gas-phase protolysis WH2Cp2 + HCl → WHCp2Cl + H2 by PW6B95-D3(BJ)//ωB97X-D3(BJ) (remark: the same calculation in ωB97M-V missed its lab check on transition metals' reaction enthalpies) => molar reaction enthalpy ΔrH at T = 298 K -59.5 kJ/mol
gas-phase reaction cyclo[CH(SiH3)CHCHCHCH] → CpH + SiH2 by RPBE//PBE0-D3(BJ) (remark: not checked against measurements) => enthalpy change for the reaction at 298 K 217.2 kJ/mol
the gas-phase reaction Ga(OEt)3 + H2S → Ga(OEt)2(SH) + EtOH by PBE0-D3(BJ) (remark: not checked against measurements) => ΔH(298 K) of reaction -39.8 kJ/mol, ΔS of reaction at T = 298 K and p = 1 bar 30 J/(mol K)
gas-phase reaction MoH2Cp2 + cyclo[OSiH2OSiH2] → MoH(OSiH2OSiH3)Cp2, second reactant: a molecular model of a siloxane ring of two Si; surface modeled: silica by ωB97M-V//ωB97X-D3(BJ) (remark: not checked against measurements) => molar reaction enthalpy ΔrH at T = 298 K -24.3 kJ/mol, molar Gibbs energy change on reaction at 100 °C and a pressure of 1 bar 29.1 kJ/mol, molar Gibbs energy change on reaction at 200 °C and a pressure of 1 bar 44.6 kJ/mol, molar Gibbs energy change on reaction at 300 °C and a pressure of 1 bar 60.1 kJ/mol, molar Gibbs energy change on reaction at 400 °C and a pressure of 1 bar 75.5 kJ/mol